| formula | space group | system | functional | result |
|---|---|---|---|---|
| CdI2-type FeI₂ | - | +1% uniaxial strain along [11-20] | rev-vdW-DF2 | volume 30.1 Å³/atom |
| CN₄Ta₂W₃ | P-6m2 | - | GGA-PBEsol | volume 10.4 Å³/atom |
| ordered Cd₀.₂₅Hg₀.₇₅Te | P-4m2 | - | GGA-PBEsol | volume 34.5 Å³/atom |
| HfTi2W3N6 | P3m1 | -2% biaxial strain in the (0001) plane | r²SCAN | out-of-plane strain ε⊥ for the (0001) orientation 1.121 % |
| Fe2SSe | C222 | - | r²SCAN | net magnetization 0.00 μB/atom |
| ordered Mg₀.₅Zn₀.₅O | P3m1 | -0.8% uniaxial strain along [11-20] | GGA-PBE | average transverse strain 0.281 % |
| FeCoMnNi | Pmmm | - | MACE-MPA-0 (machine-learned potential) | bulk modulus K 150 GPa |
| CdSSnTe | R3m | on the lattice of PbSnSTe | GGA-PBE | average nearest-neighbor distance 2.841 Å; average Cd-site bond length (6 nearest neighbors) 3.111 Å |